Calculations on tetragonal Pt4Cu4Zn (I4/mmm, tetragonal) with r2SCAN yield a volume of 13.6 Å³/atom.
With RPBE against the same mixture, we obtain for NaCo(CO3)2 (R-3) (compare: mixture) an energy in RPBE above the mixture of its competing phases of 62 meV per atom.